DFT results

Q: What does r2SCAN meta-GGA give for tetragonal barium rhodium oxide Ba2RhO4 [I4_1/acd, No. 142]?
A: The TC is 88 K.

Q: What does r2SCAN meta-GGA give for monoclinic barium strontium vanadium sulfide BaSrVS4 [P2_1/m, No. 11]?
A: The TC is 40 K, the molecular-field ordering temperature is 53 K, the Curie–Weiss θ is 53 K, the magnon bandwidth is 44 meV, the spin-wave stiffness is 162 meV Å² and the exchange stiffness A is 0.36 pJ/m.

Task: estimate the r²SCAN+U result for trigonal BaEu(OH)2Cl2 [P3m1, No. 156].
Answer: TC 0.85 K, molecular-field ordering temperature 1.7 K, Curie–Weiss θ 1.7 K and magnon bandwidth 0.18 meV

Q: What does r2SCAN meta-GGA give for hexagonal Zr-Mn-Au compound Zr6MnAu2 [P-62m, No. 189]?
A: The TC is 256 K, the molecular-field ordering temperature is 330 K, the Curie–Weiss θ is 330 K and the magnon bandwidth is 132 meV.

Task: estimate the r²SCAN+U result for orthorhombic europium(II) orthosilicate (Eu2SiO4) [Pnma, No. 62].
Answer: TC 18 K, molecular-field ordering temperature 24 K, Curie–Weiss θ 24 K, magnon bandwidth 2.9 meV, spin-wave stiffness 4.4 meV Å² and exchange stiffness A 0.26 pJ/m
When Eu2SiO4 (Pnma) is measured, the Curie temperature is 7 K (orthorhombic) and the Curie-Weiss temperature is 7 K (orthorhombic, powder).

Q: What does r2SCAN meta-GGA give for AgNiF4 [Cmmm]?
A: The TC is 193 K, the molecular-field ordering temperature is 251 K, the magnon bandwidth is 203 meV, the spin-wave stiffness is 628 meV Å² and the exchange stiffness A is 3.3 pJ/m.

Q: What does r2SCAN meta-GGA give for IrPdPt6 [P4/mmm]?
A: The TC is 160 K and the Curie–Weiss θ is 183 K.

Task: estimate the r2SCAN meta-GGA result for rhombohedral barium scandium rhenium oxide Ba4ScRe2O12 [R-3m, No. 166].
Answer: TC 118 K

Task: estimate the r2SCAN meta-GGA result for cubic titanium cobalt rhodium germanide TiCoRhGe [F-43m, No. 216].
Answer: TC 220 K, molecular-field ordering temperature 248 K, Curie–Weiss θ 248 K, magnon bandwidth 73 meV, spin-wave stiffness 313 meV Å² and exchange stiffness A 4.7 pJ/m

Q: What does r2SCAN meta-GGA give for tetragonal sodium calcium gadolinium fluoride Na2CaGdF8 [I-4m2, No. 119]?
A: The TC is 92 K, the spin-wave stiffness is 82 meV Å² and the exchange stiffness A is 1.2 pJ/m.

Q: What does r2SCAN meta-GGA give for hexagonal Ti-Ru-Al compound Ti2RuAl3 [P6_3/mmc, No. 194]?
A: The TC is 31 K, the molecular-field ordering temperature is 54 K and the Curie–Weiss θ is 54 K.

Task: estimate the r²SCAN+U result for hexagonal Eu4OCl6 [P6_3mc, No. 186].
Answer: TC 7.1 K, molecular-field ordering temperature 13 K, Curie–Weiss θ 13 K, magnon bandwidth 1.6 meV, spin-wave stiffness 1.9 meV Å² and exchange stiffness A 0.08 pJ/m

Task: estimate the r²SCAN+U result for trigonal CaEu(OH)2Br2 [P3m1, No. 156].
Answer: TC 4.7 K, molecular-field ordering temperature 9.6 K, Curie–Weiss θ 9.6 K and magnon bandwidth 1.1 meV

Q: What does r²SCAN+U give for monoclinic europium actinium aluminum oxide EuAcAl3O7 [P2_1, No. 4]?
A: The TC is 0.37 K, the molecular-field ordering temperature is 0.94 K, the Curie–Weiss θ is 0.94 K, the magnon bandwidth is 0.14 meV, the spin-wave stiffness is 0.14 meV Å² and the exchange stiffness A is 0.00 pJ/m.

Task: estimate the r2SCAN meta-GGA result for Y6IrSi2 [P-62m].
Answer: TC 125 K, molecular-field ordering temperature 159 K, Curie–Weiss θ 159 K and magnon bandwidth 248 meV

Task: estimate the r2SCAN meta-GGA result for monoclinic sodium thallium ruthenium oxide Na2Tl3RuO6 [C2/m, No. 12].
Answer: TC 296 K, molecular-field ordering temperature 381 K, Curie–Weiss θ 381 K, spin-wave stiffness 1190 meV Å² and exchange stiffness A 3.6 pJ/m

Q: What does r2SCAN meta-GGA give for triclinic thallium silver manganese chloride TlAg2MnCl6 [P1, No. 1]?
A: The TC is 70 K, the molecular-field ordering temperature is 79 K, the Curie–Weiss θ is 79 K and the magnon bandwidth is 13 meV.

Task: estimate the r2SCAN meta-GGA result for tetragonal Cr-Ni-Zn compound CrNi6Zn [P4/mmm, No. 123].
Answer: TC 401 K

Task: estimate the r2SCAN meta-GGA result for tetragonal Cr2AsO6 [P4_2/mnm, No. 136].
Answer: TC 153 K, molecular-field ordering temperature 235 K, Curie–Weiss θ 235 K, magnon bandwidth 95 meV, spin-wave stiffness 87 meV Å² and exchange stiffness A 2.1 pJ/m

Q: What does r2SCAN meta-GGA give for hexagonal Sc-Ir-Sn compound Sc6IrSn2 [P-62m, No. 189]?
A: The TC is 129 K, the molecular-field ordering temperature is 170 K and the Curie–Weiss θ is 170 K.

Q: What does r2SCAN meta-GGA give for trigonal vanadium molybdenum gallium carbide VMo3Ga2C2 [P3m1, No. 156]?
A: The TC is 79 K.

Q: What does r2SCAN meta-GGA give for tetragonal Sc-Zr-Ga compound ScZr2Ga2 [P4/mbm, No. 127]?
A: The TC is 72 K, the spin-wave stiffness is 295 meV Å² and the exchange stiffness A is 1.2 pJ/m.

Q: What does r2SCAN meta-GGA give for Y4Bi3 [I-43d]?
A: The TC is 479 K, the molecular-field ordering temperature is 728 K and the Curie–Weiss θ is 728 K.

Q: What does r2SCAN meta-GGA give for KMgMnBr6 [P-31c]?
A: The TC is 57 K, the spin-wave stiffness is 56 meV Å² and the exchange stiffness A is 0.33 pJ/m.

Task: estimate the r2SCAN meta-GGA result for rhombohedral CaSc(BO3)2 [R-3, No. 148].
Answer: TC 76 K, spin-wave stiffness 376 meV Å² and exchange stiffness A 1.3 pJ/m